## (010) MgNb3O8 surface (Cm), top layer half a plane of MgNb3O8, then MgNb3O8, from the bulk band edges
r2SCAN results
ionization potential: 3.80 eV

## cubic indium oxide, Mo–Si defect pair (Mo_In–Si_In)
HSE06 results
remark: shallow levels aren't counted
highest stable charge: 4 e
lowest stable charge: 2 e